Simulation summary

| Compound | Symmetry | Functional | Interband ε2 (3 eV) | Interband ε2 (5 eV) |
|---|---|---|---|---|
| Zr3Zn2Ga | #65 | r2SCAN | 16 | 9.0 |